First-principles data

r2SCAN+rVV10 gives tetrakis(ethylmethylamido)hafnium adsorbed on bare Mo(110) (1.12 nm² cell) (remark: crowded by its periodic images) a closest Hf···Mo contact, Hf of the molecule to Mo of the surface of 2.97 angstrom, a closest N···Mo contact, N of the molecule to Mo of the surface of 2.32 angstrom, a maximum Hf-N bond elongation upon adsorption of 7 % and a q_Bader of the adsorbed molecule of -0.46 e.